Crystal & Space group & Case & Functional & Remark & ²⁹Si A-tensor principal component of least magnitude [MHz] & Intermediate-magnitude principal value of the ²⁹Si hyperfine tensor [MHz] & Largest-magnitude principal value of the ²⁹Si hyperfine tensor [MHz] \\
\hline
β-Si3N4 & P63/m & Hf on Si's site next to Mg on Si's site, charge -1, spin 1/2, about Cs symmetry, nucleus: Si with 4 N at 1.73 to 1.75 Å, 3.23 Å from the atom with the most spin, mean of 2 alike & HSE06 & the isotropic part lacks core polarization & 1.98 & 3.53 & 3.66 \\